DFT-r2SCAN gives the (001) surface of SrLa2Co2ThO8 [P4/mmm] (remark: may be polar) a surface energy of 1.92 J/m2.
DFT-r2SCAN gives the (101) face of C1 Hf1 Zr1 [Imma, No. 74] a surface energy of 2.37 J/m2.
DFT-r2SCAN gives the (121) face of Hf16 O48 Pt1 Zn15 [P1, No. 1] a surface energy of 1.46 J/m2.
DFT-r2SCAN gives the (11-20) face of Ga2 O5 Zn2 [P63/mmc, No. 194] a surface energy of 1.05 J/m2.
DFT-r2SCAN gives the (010) face of Cs16 F42 H4 La8 O1 Rb8 [P1, No. 1] a surface energy of 0.26 J/m2.
DFT-r2SCAN gives the (0001) surface of PdTe2 [P-3m1] a surface energy of 0.18 J/m2.
DFT-r2SCAN gives the (001) surface of TiTaMo [I4mm] a surface energy of 2.00 J/m2.
DFT-r2SCAN gives the (210) surface of RhNb2O6 [P42/mnm] a surface energy of 1.06 J/m2.
r2SCAN+rVV10 gives the (001) face of Nb1 Ta2 Te2 [I4/mmm, No. 139] a surface energy of 0.25 J/m2.
DFT-r2SCAN gives the (001) face of Ba1 Ce1 O4 Sr1 [Pnma, No. 62] a surface energy of 0.56 J/m2.
DFT-r2SCAN predicts that the (10-1) surface of Rb2CaZn2Si2H10 [P-1] has a surface energy of 0.22 J/m2.
DFT-r2SCAN gives the (21-31) surface of Sc2MnAl3 [R-3m] a surface energy of 1.64 J/m2.
DFT-r2SCAN gives the (001) face of Ag47 Bi1 S24 [Amm2, No. 38] (alternative termination) a surface energy of 0.28 J/m2.
r2SCAN+rVV10 gives the (111) face of Ba1 Ca2 O7 Ru2 [Cmc21, No. 36] a surface energy of 1.29 J/m2.
DFT-r2SCAN gives the (031) face of Co8 Cu3 Si8 Ti3 V5 [Pmm2, No. 25] (treated as non-magnetic) (remark: may be polar) a surface energy of 2.48 J/m2.
r2SCAN+U predicts that the (103) face of Al2 Cu1 O4 [I41/amd, No. 141] (remark: may be polar) has a surface energy of 1.65 J/m2.